First-principles data

compound & symmetry & system & method & remark & result \\
\hline
V_O filled by one H in amorphous InGaZnO$_4$ (cooling rate = 270 K/ps) & - & - & HISS & a learned potential made the glass; not checked against measurements & standard deviation among sites of the energy per H to fill the vacancy from gaseous H$_2$, empty vacancy at q = 0, filled vacancy at q = +1, Fermi level at the conduction band edge 0.32 eV; standard deviation among sites of the energy per H to fill the vacancy from gaseous H$_2$, empty vacancy at q = +2, filled vacancy at q = +1, Fermi level at the conduction band edge 0.59 eV \\
reaction Rh(CH3C(O)CHC(CH2)O)* → Rh* + CH3C(O)CHC(CH2)O* on Si-terminated MnP-type RhSi(011) (axes b < a < c) & - & - & harmonic transition-state theory on rev-vdW-DF2 & this method missed its lab check on barriers & base-10 logarithm of the forward reaction rate constant in s⁻¹ at 200 °C 1.9; base-10 logarithm of the forward reaction rate constant in s⁻¹ at 300 °C 3.8; base-10 logarithm of the forward reaction rate constant in s⁻¹ at 400 °C 5.2; log10 of the site-normalized backward rate constant in s⁻¹ at unit coverages, 300 °C 3.7 \\
clean Ru(0001) surface & - & bis(ethylcyclopentadienyl)ruthenium adsorbed on a full inhibitor layer of trichloro(propyl)silane (bound by Si(nPr)Cl3 → SiC3H7Cl* + 2 Cl*; 1.3 per nm²), less one molecule per cell,, in-plane cell area 1.57 nm² & r2SCAN+rVV10 & - & shortest distance from the molecule's C to the surface's Ru 2.14 Å; shortest Ru–Ru distance between the molecule and the surface 2.45 Å; Ru height of the precursor above the pristine layer's top heavy atom -1.3 Å; net Bader charge on the adsorbed molecule -0.33 e \\
non-polar orthorhombic (Pbcn) HfO2 with Be on 3.12% of the cation sites and compensating vacancies on 1.56% of the O sites & - & stress-free, one quasi-random Hf31BeO63 cell & DFT (LDA) & not checked against measurements & ΔE vs. Pca2_1 116.0 meV per formula unit \\
Be-doped rock-salt MgO (2 Be replacing Mg in 16 formula units) & - & one quasi-random cell, (111) film clamped to the lattice of NbN, space group P1, pseudocubic axes a ≤ b ≤ c & PBEsol on r2SCAN+rVV10 geometries & not checked against measurements & average Born effective charge of Be along the a axis 1.78 e; average Born effective charge of Be along the b axis 1.79 e; mean beryllium Born dynamical charge along c 1.82 e; average Born effective charge of Mg along the a axis 2.00 e; average Born effective charge of Mg along the b axis 2.00 e; mean magnesium Born dynamical charge along c 2.00 e \\
diamond cubic Si & Fd-3m & Ge on Si's site next to interstitial H, charge 0, spin 1/2, about C3v symmetry, nucleus: Si with 4 Si at 2.34 to 2.36 Å, 8.15 Å from the atom with the most spin, mean of 3 alike & DFT-HSE06 & this charge is never the stable one; probably depends on the cell's size & spin density integrated over the atom's Voronoi cell 0.011 electrons; PAW-sphere s spin population of the atom 0.003 electrons; N$_p$↑ − N$_p$↓ in the atom's PAW sphere 0.002 electrons \\
hydroxylated alpha-Al$_2$O$_3$ (0001) carrying 5.1 × 10¹⁴ terminal and 5.1 × 10¹⁴ bridging OH per cm² & - & band of the O-H stretch of OH bonded to Al (7 modes per cell), 1.4 nm² per periodic cell & r2SCAN+rVV10 & such values missed their lab check in r2SCAN+rVV10 & intensity-weighted band centre (harmonic) 3883 cm-1; anharmonic vibrational frequency in the Morse approximation 3697 cm-1; harmonic vibrational frequency upon H-to-D isotopic substitution 2828 cm-1 \\
CH$_3$CCH* → CH$_3$CC* + H* on the Si-terminated TaSi$_2$(10$\bar{1}$2) surface & - & - & r2SCAN+rVV10//rev-vdW-DF2 & not checked against measurements & reaction energy for separately adsorbed reactants and products -0.12 eV \\